Simulation summary

DFT (r2SCAN) run on Ti2Ge [No. 189] finished: spin polarisation of the current, negative for the minority spin = 0.00 %, lowest plasma frequency of any direction = 1.57 eV, highest plasma frequency of any direction = 3.96 eV, resistivity times mean free path = 21.1 10⁻¹⁶ Ω m², resistivity times mean free path, along the best axis = 9.2 10⁻¹⁶ Ω m², resistivity times mean free path, along the worst axis = 58.9 10⁻¹⁶ Ω m²
DFT (r2SCAN) run on SrPdAu4 [No. 187] finished: spin polarisation of the current, negative for the minority spin = 0.00 %, lowest plasma frequency of any direction = 4.82 eV, highest plasma frequency of any direction = 5.31 eV, resistivity times mean free path = 17.7 10⁻¹⁶ Ω m², resistivity times mean free path, along the best axis = 15.1 10⁻¹⁶ Ω m², resistivity times mean free path, along the worst axis = 19.4 10⁻¹⁶ Ω m²
DFT (r2SCAN) run on Y3ZrN4 [No. 166] finished: spin polarisation of the current, negative for the minority spin = 0.00 %, lowest plasma frequency of any direction = 2.74 eV, highest plasma frequency of any direction = 4.50 eV, resistivity times mean free path = 22.9 10⁻¹⁶ Ω m², resistivity times mean free path, along the best axis = 18.2 10⁻¹⁶ Ω m², resistivity times mean free path, along the worst axis = 46.8 10⁻¹⁶ Ω m²
r2SCAN+rVV10 run on Ca4GaSn3 [No. 25] finished: spin polarisation of the current, negative for the minority spin = 0.00 %, root-mean-square Fermi velocity = 5.12 10⁵ m/s, lowest plasma frequency of any direction = 1.05 eV, resistivity times mean free path = 46.9 10⁻¹⁶ Ω m², resistivity times mean free path, along the best axis = 24.2 10⁻¹⁶ Ω m², resistivity times mean free path, along the worst axis = 176.1 10⁻¹⁶ Ω m²
r2SCAN+rVV10 run on Sb3Te2 [No. 166] finished: spin polarisation of the current, negative for the minority spin = 0.00 %, root-mean-square Fermi velocity = 7.60 10⁵ m/s, lowest plasma frequency of any direction = 4.59 eV, resistivity times mean free path = 16.0 10⁻¹⁶ Ω m², resistivity times mean free path, along the best axis = 15.2 10⁻¹⁶ Ω m², resistivity times mean free path, along the worst axis = 17.9 10⁻¹⁶ Ω m²
DFT (r2SCAN) run on WZnAl2 [No. 139] finished: spin polarisation of the current, negative for the minority spin = 0.00 %, lowest plasma frequency of any direction = 2.21 eV, highest plasma frequency of any direction = 2.40 eV, resistivity times mean free path = 62.0 10⁻¹⁶ Ω m², resistivity times mean free path, along the best axis = 59.3 10⁻¹⁶ Ω m², resistivity times mean free path, along the worst axis = 68.0 10⁻¹⁶ Ω m²
DFT (r2SCAN) run on Sc2N [R-3m] finished: spin polarisation of the current, negative for the minority spin = 0.00 %, lowest plasma frequency of any direction = 2.05 eV, highest plasma frequency of any direction = 4.08 eV, resistivity times mean free path = 13.2 10⁻¹⁶ Ω m², resistivity times mean free path, along the best axis = 9.9 10⁻¹⁶ Ω m², resistivity times mean free path, along the worst axis = 39.5 10⁻¹⁶ Ω m²
DFT (r2SCAN) run on TiTaOs2 [No. 225] finished: spin polarisation of the current, negative for the minority spin = 0.00 %, lowest plasma frequency of any direction = 4.59 eV, highest plasma frequency of any direction = 4.59 eV, resistivity times mean free path = 11.0 10⁻¹⁶ Ω m², resistivity times mean free path, along the best axis = 11.0 10⁻¹⁶ Ω m², resistivity times mean free path, along the worst axis = 11.0 10⁻¹⁶ Ω m²